At the DFT (PBEsol) level, In4Ga4As4Bi3Sb (space group R3m) shows an energy of mixing from InGaAsBi and InGaAsSb in the R3m structure of 1.297 meV/atom and a highest zone-centre vibration of the computed cell of 237.0 cm⁻¹.